| Crystal | Space group | System | Method | Remark | E_surf [J/m²] |
|---|---|---|---|---|---|
| (010) RuSeTe surface | P2_1/c, No. 14 | 12.3 Å film | r2SCAN | - | 1.06 |
| (10-10) Cu5Si surface | P-62m, No. 189 | 15.2 Å film | LDA | doubtful: it includes the strain energy of another functional's geometry | 1.84 |